- enargite-type Cu3SbS4, Bi_S center (site 3 of 3), site fraction 1/16: PET-MAD-S 1.6 (machine-learned potential) energy of substitution 1.56 eV
- Ta2CuO6 (Immm, no. 71), Ag_Cu center (site 2 of 2), site fraction 1/4: MACE-MPA-0 (machine-learned potential) energy of substitution 0.98 eV